Computed values

HfO$_2$ (monoclinic, (001) orientation) on SiO$_2$ (amorphous), Hf atom (bonded to 6 O at 2.06 to 2.33 Å and 1 Si at 2.86 Å; 2.0 Å from the defect's centre; 0.9 Å into the monoclinic HfO2 from the interface) at an O vacancy (charge -1; spin moment 1 μB; 0.6 Å into the amorphous SiO2 from the interface) in a stack by r²SCAN ΔSCF on HSE06 geometries (remark: atoms' shifts narrowly missed their lab check; one small model of the interface; the mean of any spin-split line; the frozen core made Hf's shifts 21% too large in test molecules) → Hf 4f BE shift vs. the same atom without the defect -1.61 eV